Calculated properties

Crystal; Case; Functional; Remark; Shortest nonbonded distance from adsorbate H to surface Co [Å]; Largest change in Si-N bond length on adsorption [Å]
SiMe2(NMe2)2 adsorbed on Co(0001), with a full layer of H in fcc hollows; coverage 1.19 per nm², intact; r2SCAN+rVV10; at best metastable, as a reacted form is lower in r2SCAN+rVV10; 2.92; 0.028